compound  system  method  remark  C 1s binding energy (referenced to the vacuum level of the adsorbate-free surface, calibrated to one measured line) [eV]
(101)-oriented α-cristobalite SiO2 with a single-silanol surface concentration of 4.9 × 10¹⁴ cm⁻²  C atom (in C9H24HfN3; bonded to 3 H and N; one of 3 alike) of the adsorbed product of the step O-H* + Hf(NEtMe)4 → O-Hf(NEtMe)3* + HNEtMe, coverage = 0.61/nm2  PBEsol ΔSCF on r2SCAN+rVV10 geometries  its lab check passed, but had no case like this; the product may have lower forms  290.49